## CaMnCoP2 [I-4m2, no. 119]
RPA@r2SCAN results
remark: doubtful: it includes the strain energy of another functional's geometry
energy of formation: -0.77 eV/atom